1. AlTi2C [R-3m, #166], (11-20) plane strained biaxially by -1.5%: OFR2 density of states within about 0.2 eV of the Fermi energy 0.349 states/eV per atom, ⟨v_F⟩ 4.062 10⁵ m/s, energy relative to the unstrained structure 7.225 meV per atom, average in-plane normal stress (+ tensile, − compressive) -5.294 GPa
2. Zr2ScAl [Pmm2, #25]: LDA density of states within about 0.2 eV of the Fermi energy 1.098 states/eV per atom, ⟨v_F⟩ 2.477 10⁵ m/s
3. SnSi5C2 [Amm2]: r²SCAN density of states within about 0.2 eV of the Fermi energy 0.208 states/eV per atom
4. Ru3Zr5 [P4/mmm, #123], uniaxial [110] strain of -0.75%: r²SCAN density of states within about 0.2 eV of the Fermi energy 0.649 states/eV per atom, energy relative to the unstrained structure 0.501 meV per atom, applied uniaxial stress (σ > 0 for tension) -1.182 GPa